First-principles data

compound	symmetry	system	theory	remark	result
Zr3FeRh2	P4/mmm	-	PBEsol+DMFT	-	largest long-lived d-shell local moment in the paramagnetic state 0.644 Bohr magnetons; largest instantaneous d-shell magnetic moment 1.804 Bohr magnetons; quasiparticle mass enhancement factor m*/m_b 1.419
ordered Ga0.625In0.375P	P3m1, #156	-	GFN1-xTB (tight binding)	without LO-TO splitting	ω_max(Γ) 380 1/cm
GaAlNAs	P2221, #17	+2% biaxial strain in the (010) plane, other dimensions held	DFT-PBEsol	doubtful	λ 0.257; electronic mean free path ℓ at room temperature 10.89 nm
IrPdIn	C2/m, #12	-	DFT-PBEsol	-	E_f -0.11 eV/atom
Al2In2N2PAs	Pmm2, #25	+2% biaxial strain in the (100) plane	MACE-MPA-0 (machine-learned potential)	doubtful: it relaxed to a cell whose proportions differ from the given one's by over 8%	volume per atom 17.9 Å3/atom
ordered PbSe0.5Te0.25S0.25	Cm, #8	-	hybrid DFT (HSE06)	-	E_f -0.55 eV/atom
YTlSe2	R-3m, #166	-	DFT (r2SCAN)	-	minimum optical phonon frequency ω_min at the Γ point (imaginary modes negative) 43.28 1/cm; direction-averaged optical dielectric constant 7.222; n_∞ (orientational average) 2.687; optical birefringence (extraordinary minus ordinary) 0.127
Cu2NiIn	P4/mmm, #123	-	hybrid DFT (HSE06)	-	density of states N(E) averaged over approximately E_F ± 0.2 eV 0.314 states/eV per atom; mean Fermi velocity ⟨v_F⟩ 8.709 10⁵ m/s; Hill-averaged shear modulus G_H 45.98 GPa; Hill Young's modulus E_H 123.0 GPa; elastic tensor component C11 164.2 GPa; elastic tensor component C12 129.1 GPa